We ran r2SCAN on tetragonal Y2MgPt3Ge4 (space group P-4m2) and found that its shear modulus μ is 38.7 GPa, its Young's modulus is 105 GPa, its Poisson ratio (ν) is 0.36, its ρ is 9.57 g/cc, its bulk modulus B is 121 GPa and its A^U is 0.72. We ran r2SCAN+rVV10 on monoclinic C12H9GdN2O8 (space group Cc) and found that its shear modulus μ is 11.3 GPa, its Young's modulus is 29.6 GPa, its Poisson ratio (ν) is 0.31, its ρ is 2.39 g/cc, its bulk modulus B is 25.3 GPa and its A^U is 1.8. We ran r2SCAN on Cu4O(PO4)2 (space group Pnma) and found that its shear modulus μ is 44.1 GPa, its Young's modulus is 117 GPa, its Poisson ratio (ν) is 0.32, its ρ is 4.49 g/cc, its bulk modulus B is 102 GPa and its A^U is 1.7. When monoclinic Ti3Bi (space group P21/m) is calculated with r2SCAN, the shear modulus μ is 43.3 GPa, the Young's modulus is 114 GPa, the Poisson ratio (ν) is 0.31, the ρ is 7.74 g/cc, the bulk modulus B is 100 GPa and the A^U is 1.7. When Sc4IrCu2In (space group R-3m) is calculated with r2SCAN, the shear modulus μ is 42.7 GPa, the Young's modulus is 113 GPa, the Poisson ratio (ν) is 0.32, the ρ is 6.98 g/cc, the bulk modulus B is 103 GPa and the A^U is 0.51. When tetragonal ZrRh4Zn2Ge (space group P4/mmm) is calculated with r2SCAN, the shear modulus μ is 75.9 GPa, the Young's modulus is 202 GPa, the Poisson ratio (ν) is 0.33, the ρ is 10.2 g/cc, the bulk modulus B is 201 GPa and the A^U is 0.58. We ran r2SCAN on triclinic RbGaSi3O8 (space group P-1) and found that its shear modulus μ is 27.2 GPa, its Young's modulus is 70.3 GPa, its Poisson ratio (ν) is 0.29, its ρ is 3.19 g/cc, its bulk modulus B is 49.1 GPa and its A^U is 2.9. When trigonal NiIrSn2 (space group P-3m1) is calculated with r2SCAN, the shear modulus μ is 55.3 GPa, the Young's modulus is 147 GPa, the Poisson ratio (ν) is 0.33, the ρ is 11.1 g/cc, the bulk modulus B is 139 GPa and the A^U is 1.1. As measured, GeTeSe (α) has a density of 5.6 g/cm³. When monoclinic GeTeSe (space group P21/m) is calculated with r2SCAN+rVV10, the shear modulus μ is 20.1 GPa, the Young's modulus is 48.1 GPa, the Poisson ratio (ν) is 0.19, the ρ is 5.74 g/cc, the bulk modulus B is 23.2 GPa and the A^U is 3.1. When V2IrC (space group P63/mmc) is calculated with r2SCAN, the shear modulus μ is 160 GPa, the Young's modulus is 405 GPa, the Poisson ratio (ν) is 0.27, the ρ is 11.2 g/cc, the bulk modulus B is 292 GPa and the A^U is 0.07. We ran r2SCAN+rVV10 on orthorhombic BaGa2Se2S2 (space group Cccm) and found that its shear modulus μ is 18.5 GPa, its Young's modulus is 47.1 GPa, its Poisson ratio (ν) is 0.27, its ρ is 4.37 g/cc, its bulk modulus B is 33.2 GPa and its A^U is 0.78. When orthorhombic silicon monoselenide (space group Cmc21) is calculated with r2SCAN+rVV10, the shear modulus μ is 20.8 GPa, the Young's modulus is 50.7 GPa, the Poisson ratio (ν) is 0.22, the ρ is 3.64 g/cc, the bulk modulus B is 23.1 GPa and the A^U is 3.6. When half-Heusler MgPtSb is calculated with r2SCAN, the shear modulus μ is 38.2 GPa, the Young's modulus is 102 GPa, the Poisson ratio (ν) is 0.34, the ρ is 9.09 g/cc, the bulk modulus B is 105 GPa and the A^U is 0.06. We ran r2SCAN on YbIr (space group Pm-3m) and found that its shear modulus μ is 47.2 GPa, its Young's modulus is 127 GPa, its Poisson ratio (ν) is 0.34, its ρ is 16 g/cc, its bulk modulus B is 135 GPa and its A^U is 0.87. When tetragonal MnAuAl2 (space group P4/mmm) is calculated with r2SCAN, the shear modulus μ is 60.9 GPa, the Young's modulus is 156 GPa, the Poisson ratio (ν) is 0.28, the ρ is 8.50 g/cc, the bulk modulus B is 119 GPa and the A^U is 0.24. When triclinic C18H16BrN (space group P-1) is calculated with r2SCAN+rVV10, the shear modulus μ is 3.6 GPa, the Young's modulus is 9.7 GPa, the Poisson ratio (ν) is 0.36, the ρ is 1.62 g/cc, the bulk modulus B is 11.0 GPa and the A^U is 1.9. We ran r2SCAN on monoclinic Pd6AgAu2 (space group C2/m) and found that its shear modulus μ is 45.2 GPa, its Young's modulus is 124 GPa, its Poisson ratio (ν) is 0.38, its ρ is 13.4 g/cc, its bulk modulus B is 167 GPa and its A^U is 1.7. We ran r2SCAN on orthorhombic Ba2Pd5Ge4 (space group Cmce) and found that its shear modulus μ is 32.9 GPa, its Young's modulus is 87.3 GPa, its Poisson ratio (ν) is 0.33, its ρ is 7.84 g/cc, its bulk modulus B is 82.5 GPa and its A^U is 0.47. We ran r2SCAN on monoclinic Ag3PdF7 (space group Cm) and found that its shear modulus μ is 12.4 GPa, its Young's modulus is 34.5 GPa, its Poisson ratio (ν) is 0.39, its ρ is 6.06 g/cc, its bulk modulus B is 50.6 GPa and its A^U is 1.9. We ran r2SCAN on tetragonal Ti5ZnIn4 (space group P4/mmm) and found that its shear modulus μ is 63.8 GPa, its Young's modulus is 158 GPa, its Poisson ratio (ν) is 0.24, its ρ is 6.92 g/cc, its bulk modulus B is 101 GPa and its A^U is 0.35. When orthorhombic Ag5VS4Cl2 (space group Amm2) is calculated with r2SCAN, the shear modulus μ is 8.1 GPa, the Young's modulus is 23.1 GPa, the Poisson ratio (ν) is 0.43, the ρ is 5.04 g/cc, the bulk modulus B is 51.8 GPa and the A^U is 2.0. When Ca3PtZn3 (space group C2/m) is calculated with r2SCAN, the shear modulus μ is 16.4 GPa, the Young's modulus is 43.9 GPa, the Poisson ratio (ν) is 0.33, the ρ is 5.16 g/cc, the bulk modulus B is 43.6 GPa and the A^U is 1.6. We ran r2SCAN on tetragonal BaZnGaAl2 (space group I4mm) and found that its shear modulus μ is 40.2 GPa, its Young's modulus is 97.5 GPa, its Poisson ratio (ν) is 0.21, its ρ is 4.88 g/cc, its bulk modulus B is 56.6 GPa and its A^U is 0.78. We ran r2SCAN on tetragonal InSn3 (space group I4/mmm) and found that its shear modulus μ is 8.7 GPa, its Young's modulus is 24.7 GPa, its Poisson ratio (ν) is 0.42, its ρ is 7.23 g/cc, its bulk modulus B is 48.0 GPa and its A^U is 1.5.